{"formula": "La2MnAlO6", "sg": "P4/mmm", "xc": "MACE-MPA-0 (machine-learned potential)", "stiffness matrix element C44 [GPa]": 101.1}